{"compound": "intermetallic Sr2CuAg", "space_group": "P4/mmm", "method": "r2SCAN meta-GGA", "room-temperature resistivity [μΩ-cm]": 17.2}
{"compound": "intermetallic CaZn3Ga", "space_group": "I4mm", "method": "GGA-PBEsol", "room-temperature resistivity [μΩ-cm]": 12.2}
{"compound": "intermetallic Mg2Zr2Zn", "space_group": "I4/mmm", "method": "r2SCAN meta-GGA", "room-temperature resistivity [μΩ-cm]": 44.6}
{"compound": "BaGe2", "space_group": "I41/amd", "system": "on the lattice of BaSi2", "method": "GGA-PBEsol", "room-temperature resistivity [μΩ-cm]": 83.5}